With r2SCAN, we obtain for the Mn2CoBe (110) surface (P4_2/mnm, No. 136) a surface energy of 2.01 J/m2.
With HSE06, we obtain for Cd3IrO6 (Ia-3, No. 206) a calculated band gap of 1.55 eV.
Calculations on TlNiInI6 (P2_1/c, No. 14) with r²SCAN+U yield a density of 4.55 g/cm³ and an energy above competing phases of 22 meV/atom.
With r2SCAN, we obtain for ZrPtPb (F-43m, No. 216) a formation energy of -0.88 eV/atom.
Calculations on ScAlZrO5 (P-1) (no spin) with r²SCAN+U yield a density of 4.71 g/cm³.
With r²SCAN+rVV10, we obtain for BiSc2Se5 (C2/m) a density of 5.51 g/cm³, an energy above competing phases of 77 meV/atom and a cohesive energy of 4.36 eV/atom.
With r²SCAN+U, we obtain for ZnNiZrO5 (P2_12_12_1, No. 19) a net magnetic moment of 0.12 μB/atom.
With r²SCAN+U, we obtain for Cu2VO3 (P-1, No. 2) (remark: the magnetic order is undecided) a largest atomic moment of 1.01 μB, a magnetisation of 0.18 T and a size of the spin polarisation at Fermi level of 100 %.